monoclinic gold(III) phosphate (No. 15) was studied in DFT-r2SCAN, where its static permittivity equals 5.8.
Within DFT-HSE06, monoclinic antimony phosphate (No. 11) is found to have a static permittivity of 13.3.
Within DFT-r2SCAN, AlPS4 (P-42c) is found to have a static permittivity of 5.0.
Within DFT-r2SCAN, YAlSe3 (C2/m) is found to have a static permittivity of 12.8.
Li2MgGeO4 (P4122) was studied in DFT-r2SCAN, where its static permittivity equals 15.2.
monoclinic K<sub>2</sub>Hg<sub>3</sub>Sn<sub>2</sub>F<sub>12</sub> (No. 12) was studied in DFT-r2SCAN, where its static permittivity equals 11.5.
Within DFT-r2SCAN, tetragonal cesium tetrafluoroborate (No. 141) is found to have a static permittivity of 4.6.
olivine-type sodium lutetium germanate was studied in DFT-r2SCAN, where its static permittivity equals 8.3.